First-principles data

## Mn2MoB4(112) slab (Immm, No. 71)
r2SCAN meta-GGA results
vacuum work function: 4.8 eV

## MgCaSrP2 (Cmc2_1, No. 36)
r2SCAN meta-GGA results
volume per atom: 25 Å³ per atom

## GaZn2CuTe4 (I-42m, No. 121)
HSE06+D3 results
HSE06 bulk modulus: 57 GPa
G_HSE06: 26 GPa
E (HSE06): 69 GPa
average sound velocity: 2.345 km/s
minimum single-crystal shear modulus G_min: 16.5 GPa

## BeZnSi2N4 (I-4, No. 82)
HSE06 hybrid DFT results
calculated E_g: 4.8 eV